DFT results

compound  case  functional  result
transition state of the gas-phase ligand exchange Ti(CH3)2Cp2 + AlH3 → TiH(CH3)2Cp + AlH2Cp  singlet pathway, elementary step 1 of 2  ωB97X-D3(BJ)  Ti-C distance (bond that the reaction breaks) 2.45 Å; Ti-C Mayer bond order (bond that the reaction breaks) 1.56; Al-H distance (bond that the reaction breaks) 1.58 Å; Al-H Mayer bond order (bond that the reaction breaks) 0.80; Ti-H distance (bond that the reaction forms) 2.47 Å; Ti-H Mayer bond order (bond that the reaction forms) 0.15
gaseous Ti(CF3)4  name: tetrakis(trifluoromethyl)titanium  ωB97X-D3(BJ)  Ti-C distance (center to ligand) 2.116 Å; smallest C-Ti-C angle 109 degrees; largest C-Ti-C angle 110 degrees
transition state of the gas-phase ligand exchange Pt(CH3)2(cod) + TiCl4 → Pt(CH3)(cod)Cl + Ti(CH3)Cl3  singlet path; cod: 1,5-cyclooctadiene  ωB97X-D3(BJ)  Ti-C distance (forming bond) 2.19 Å; Ti-C Mayer bond order (forming bond) 0.87